Calculations on a Zn atom (bonded to 4 O; 3.34 Å from the defect) at an O vacancy holding one H (charge +1; as H on metal; the missing O was bonded to 2 In, 1 Ga and 1 Zn; nearest metals Ga at 2.0 Å, In at 2.3 Å, Zn at 2.3 Å, In at 2.4 Å and Zn at 3.3 Å) in amorphous InGaZnO4 with r2SCAN meta-GGA (remark: such values missed their lab check; a learned potential made the glass) yield a ⁶⁷Zn C_Q of -23.7 MHz and a ηQ of 0.74.

Calculations on a Zn atom (bonded to 4 O at 1.85 to 2.25 Å) in amorphous oxide with a metal composition of In:Ga:Zn = 1:1:4 (quenched, defect-free, sample ID 2) with r2SCAN with semicore states (remark: such values missed their lab check; a learned potential made the glass) yield a ⁶⁷Zn C_Q of 35.2 MHz.

With r2SCAN meta-GGA, we obtain for a Zn atom (bonded to 4 O at 1.92 to 2.10 Å) in Ga-Zn-O in the amorphous phase (Ga:Zn at. ratio 1:1) (quenched, defect-free, sample ID 2) (remark: such values missed their lab check; a learned potential made the glass) a ⁶⁷Zn C_Q of 19.2 MHz and a ηQ of 0.59.

Calculations on a Zn atom (bonded to 4 O at 1.90 to 2.06 Å) in In-Zn-O in the amorphous phase (In:Zn at. ratio 1:2) (quenched, defect-free, sample ID 1) with r2SCAN meta-GGA (remark: such values missed their lab check; a learned potential made the glass; the sign means little, as η is near 1) yield a ⁶⁷Zn C_Q of 19.7 MHz and a ηQ of 1.

With r2SCAN meta-GGA, we obtain for a Zn atom (bonded to 4 O; to 5 O without the defect; 3.46 Å from the defect) at an O vacancy (charge 0; the missing O was bonded to 4 Zn; nearest metals Zn at 1.4 Å, Zn at 1.9 Å, Zn at 1.9 Å, Ga at 3.3 Å and Zn at 3.5 Å) in Ga-Zn-O in the amorphous phase (Ga:Zn at. ratio 1:5) (remark: such values missed their lab check; a learned potential made the glass) a ⁶⁷Zn C_Q of 21.0 MHz and a ηQ of 0.68.

With HSE06 on r2SCAN geometries, we obtain for a Zn atom (bonded to 4 O; 2.77 Å from the defect) at an O vacancy holding two H (charge 0; as two H on metals; the missing O was bonded to 2 In and 2 Zn; nearest metals Zn at 1.9 Å, Zn at 2.3 Å, In at 2.4 Å, In at 2.6 Å and Zn at 2.7 Å) in In-Zn-O in the amorphous phase (In:Zn at. ratio 1:3) (remark: such values missed their lab check; a learned potential made the glass; includes a lasting rearrangement of the glass) a ⁶⁷Zn C_Q of 21.1 MHz.

Calculations on a Zn atom (bonded to 4 O; 3.75 Å from the defect) at an O vacancy holding one H (charge +1; as H on metal; the missing O was bonded to 3 Ga; nearest metals Ga at 1.8 Å, Ga at 2.0 Å, Ga at 2.3 Å, Ga at 3.3 Å and Zn at 3.4 Å) in Ga-Zn-O in the amorphous phase (Ga:Zn at. ratio 2:1) with r2SCAN meta-GGA (remark: such values missed their lab check; a learned potential made the glass) yield a ⁶⁷Zn C_Q of -9.8 MHz and a ηQ of 0.04.

Calculations on a Zn atom (bonded to 4 O; 2.76 Å from the defect) at an O vacancy holding two H (charge +2; as one H on metal and a hydroxyl; the missing O was bonded to 2 In, 1 Ga and 1 Zn; nearest metals In at 2.1 Å, Zn at 2.2 Å, In at 2.2 Å, Ga at 2.4 Å and Ga at 3.7 Å) in amorphous oxide with a metal composition of In:Ga:Zn = 10:1:1 with r2SCAN meta-GGA (remark: such values missed their lab check; a learned potential made the glass) yield a ⁶⁷Zn C_Q of 28.1 MHz and a ηQ of 0.47.

With HSE06 on r2SCAN geometries, we obtain for a Zn atom (bonded to 4 O; 3.99 Å from the defect) at an O vacancy holding one H (charge -1; as H on metal; the missing O was bonded to 3 In; nearest metals In at 1.9 Å, In at 2.0 Å, In at 2.4 Å, In at 2.7 Å and Zn at 4.0 Å) in In-Zn-O in the amorphous phase (In:Zn at. ratio 5:1) (remark: such values missed their lab check; a learned potential made the glass; the structure isn't a minimum in HSE06; it may ionize in a larger cell; metals trap two of the electrons, and in HSE06 such forms are almost never as stable as charge +1) a ⁶⁷Zn C_Q of -19.6 MHz.

Calculations on a Zn atom (bonded to 4 O; 3.65 Å from the defect) at an O vacancy holding one H (charge -1; as H on metal; the missing O was bonded to 3 Ga; nearest metals Ga at 1.6 Å, Ga at 1.8 Å, Ga at 2.1 Å, Ga at 3.4 Å and Ga at 3.6 Å) in amorphous oxide with a metal composition of In:Ga:Zn = 1:3:2 with HSE06 on r2SCAN geometries (remark: such values missed their lab check; a learned potential made the glass; metals trap two of the electrons, and in HSE06 such forms are almost never as stable as charge +1) yield a ⁶⁷Zn C_Q of 19.7 MHz.

Calculations on a Zn atom (neighbours O at 1.94, 1.94 and 1.98 Å; H at 1.62 Å; nearest metal Zn at 2.88 Å; 1.62 Å from the defect) at interstitial H (charge -1; as H on metal; nearest metals Zn at 1.6 Å, Ga at 1.9 Å, Zn at 2.3 Å, Ga at 2.8 Å and Ga at 3.0 Å) in amorphous oxide with a metal composition of In:Ga:Zn = 2:3:1 with r2SCAN meta-GGA (remark: such values missed their lab check; a learned potential made the glass; usually not the lowest form at this charge; the sign means little, as η is near 1) yield a ⁶⁷Zn C_Q of -7.8 MHz and a ηQ of 0.99.

Calculations on a Zn atom (bonded to 3 O and 1 H; to 4 O without the defect; 1.72 Å from the defect) at interstitial H (charge -1; as H on metal; nearest metals Zn at 1.7 Å, Zn at 1.7 Å, Ga at 2.8 Å, Zn at 3.0 Å and In at 3.1 Å) in amorphous oxide with a metal composition of In:Ga:Zn = 5:1:6 with LAK on r2SCAN geometries (remark: such values missed their lab check; a learned potential made the glass; usually not the lowest form at this charge) yield a ⁶⁷Zn C_Q of 18.8 MHz.

Calculations on a Zn atom (bonded to 4 O at 1.90 to 2.12 Å) in In-Zn-O in the amorphous phase (In:Zn at. ratio 2:1) (quenched, defect-free, sample ID 2) with r2SCAN with semicore states (remark: such values missed their lab check; a learned potential made the glass) yield a ⁶⁷Zn C_Q of 20.9 MHz.

With r2SCAN meta-GGA, we obtain for a Zn atom (bonded to 5 O; to 4 O without the defect; 2.73 Å from the defect) at interstitial H (charge -1; as a hydroxyl; nearest metals Zn at 2.4 Å, Zn at 2.6 Å, Zn at 2.7 Å, Zn at 2.7 Å and Zn at 2.9 Å) in amorphous In-Zn oxide (In:Zn = 1:1) (remark: such values missed their lab check; a learned potential made the glass; it may ionize in a larger cell; metals trap two of the electrons, and in HSE06 such forms are almost never as stable as charge +1; includes a lasting rearrangement of the glass) a ⁶⁷Zn C_Q of 16.6 MHz and a ηQ of 0.81.

Calculations on a Zn atom (bonded to 4 O at 1.91 to 1.99 Å) in amorphous oxide with a metal composition of In:Ga:Zn = 2:1:2 (quenched, defect-free, sample ID 1) with HSE06 on r2SCAN geometries (remark: such values missed their lab check; a learned potential made the glass) yield a ⁶⁷Zn C_Q of -10.5 MHz.

Calculations on a Zn atom (bonded to 4 O; 3.63 Å from the defect) at interstitial H (charge -1; as a hydroxyl; nearest metals Zn at 2.3 Å, Zn at 2.4 Å, In at 2.5 Å, Ga at 2.6 Å and Ga at 2.8 Å) in amorphous oxide with a metal composition of In:Ga:Zn = 1:1:2 with HSE06 on r2SCAN geometries (remark: such values missed their lab check; a learned potential made the glass; it may ionize in a larger cell; metals trap two of the electrons, and in HSE06 such forms are almost never as stable as charge +1; the sign means little, as η is near 1) yield a ⁶⁷Zn C_Q of -36.7 MHz.